Calculated properties

W3MoO12 (space group Pmmm), -0.5% uniaxial strain along [100] | PBE | lattice parameter a: 3.805 Å | unit-cell parameter b: 5.410 Å | lattice parameter c: 10.82 Å | crystallographic density Dx: 6.259 g cm⁻³ | mean nearest-neighbour (NN) spacing: 1.907 Å | shortest bond length from O to its first coordination sphere: 1.903 Å
AlCo6Ir2Ta3 (space group Cm) | vdW-DF-C09 | formation energy per atom: -0.28 eV per atom
monoclinic HfO2 (space group P21/c), +2.4% biaxial strain in the (001) plane | PBEsol | E_strain: 16.70 meV atom⁻¹ | mean in-plane stress (negative in compression): 9.879 GPa
Pt3In2 (space group P63/mmc), -0.75% uniaxial strain along [0001] | PBEsol | mean lateral strain ε_lat: 0.134 %
ordered Ga0.75Al0.25N (space group C2/m) | MACE-MPA-0 (machine-learned potential) | formation energy per atom: -0.32 eV per atom
fcc nickel | RPBE | DOS within ~0.2 eV of EF: 1.712 states/eV per atom | mean carrier speed at the Fermi energy: 2.777 10⁵ m/s | spin polarization near the Fermi level: -79.18 % | shear modulus (VRH average): 90.09 GPa | Young's modulus E in the Hill approximation: 232.1 GPa | elastic modulus C11: 256.8 GPa; vs experiment: shear modulus = 77 GPa, Young's modulus = 200 GPa (fcc), C11 = 247 GPa (fcc)
GeHfO8Si2 (space group Imm2) | HSE06@PBE | computed Eg: 4.57 eV
ordered W0.5Mo0.5S1.75Se0.25 (space group Pm) | r2SCAN+D3(BJ) | V/N: 18.2 Å³ per atom
Fe2AsCl (space group P-6m2) | r2SCAN+rVV10 | magnetic moment per atom: 1.40 μ_B/atom
Pb4SSeTe2 (space group C2/m) | LDA | ⟨d⟩ from the Pb site to its 6 NNs: 3.086 Å
GeSc4Te7 (space group P-3m1), +1.6% biaxial strain in the (0001) plane | LAK | computed smallest valence-to-conduction band gap at the same k-point: 1.103 eV
AlAs3GaIn (space group Cm) | GFN1-xTB (tight binding) | V/N: 23.5 Å³ per atom
ordered Ga0.5Al0.5As (space group C222) | PBE | V/N: 23.8 Å³ per atom
BaMgO6ReSr (space group F-43m) | PET-OMat-S (machine-learned potential) | V/N: 13.2 Å³ per atom
HgBeS2 (space group P63mc) | PBEsol | shear modulus (VRH average): 28.99 GPa | Young's modulus E in the Hill approximation: 76.41 GPa | elastic modulus C11: 92.14 GPa | elastic modulus C12: 45.70 GPa | elastic modulus C13: 50.09 GPa
BeC2Cu2Si (space group P-6m2) | LDA | computed Eg: 0.00 eV